First-principles data

InGaZnO4 (amorphous, quench rate = 270 K/ps), Ga atom (bonded to 4 O; 3.38 Å from the defect) at an O vacancy holding one H (charge +1; as H on metal; the missing O was bonded to 1 Ga and 3 Zn; nearest metals Ga at 1.8 Å, Zn at 2.1 Å, Zn at 2.3 Å, Zn at 2.8 Å and Zn at 2.9 Å) by HSE06 on r2SCAN geometries (remark: such values missed their lab check; a learned potential made the glass) => quadrupole coupling C_Q of ⁷¹Ga -15.2 MHz